transition-state theory on HSE06-D3(BJ)//r2SCAN+rVV10 predicts that the etch step (*O)3Ge(OH) + HF(g) + H2O(g) → (*O)3GeF + H2O(g) + H2O(g) (HF replacing OH, with H2O as the proton's relay; Ge in place of the reacting Si atom) on (101) surface of α-cristobalite SiO2 with a single-silanol density of 4.9 nm⁻² (1.63 nm² surface cell) (remark: r2SCAN+rVV10 missed its lab check on barriers; a lower path may exist; the products lie above the transition state) has a common logarithm of the rate coefficient in s⁻¹ for crossing the barrier from the adsorbed state at 25 °C of -1.3, a common logarithm of the rate coefficient in s⁻¹ for crossing the barrier from the adsorbed state at 250 °C of 4.4 and a common logarithm of the rate coefficient in s⁻¹ for crossing the barrier from the adsorbed state at 600 °C of 7.3.
transition-state theory on HSE06-D3(BJ)//r2SCAN+rVV10 predicts that the reaction F* + H* → HF(g) (recombinative desorption) at two bonded surface atoms (Ge-F and Ge-H) on H-covered Si(110) surface, apart from the reacting sites (1.25 nm² surface cell) (remark: r2SCAN+rVV10 missed its lab check on barriers) has a log₁₀ of the first-order rate constant for barrier crossing at 400 °C, in s⁻¹ of -2.7, a log₁₀ of the first-order rate constant for barrier crossing at 600 °C, in s⁻¹ of 0.9, a log₁₀ of the first-order rate constant for barrier crossing at 800 °C, in s⁻¹ of 3.3 and a log₁₀ of the first-order rate constant for barrier crossing at 1000 °C, in s⁻¹ of 4.8.